First-principles data

r2SCAN+rVV10 gives the reaction Si3H8(g) + H* → SiH3* + Si2H6(g) (exchange with a surface group; the molecule's Si atom gives one of its own H atoms to the leaving group, and takes the surface's) at a surface Si atom that is rebonded to a step on H-terminated Si(001)-(2×1) stepped surface whose SB step edges are rebonded (4.73 nm² supercell) a zero-point vibrational energy (ZPVE) correction to the barrier height, measured from the adsorbed state of -0.05 eV, a change in the transition-state energy on including ZPE, versus separated reactants of -0.02 eV, a zero-point energy correction to the adsorption energy before reaction of 0.03 eV and a zero-point energy correction to the reaction energy from the separated reactants to the separated products of 0.00 eV.

r2SCAN+rVV10 gives the ligand transfer F* + SiCl2(CH3)2 → Cl* + SiFCl(CH3)2, which hands Cl to a top Si atom (originally bonded to 3 O and 1 F) on (101) surface of α-cristobalite SiO2 with 4.9 F/nm² (1.63 nm² supercell) a ΔZPE of activation from the adsorbed state of -0.01 eV, a difference in zero-point vibrational energy between the transition state and the separated reactants of 0.01 eV, a zero-point correction to the adsorption energy before reaction of 0.02 eV and a zero-point energy correction to the reaction energy, from separated reactants to separated products of -0.01 eV.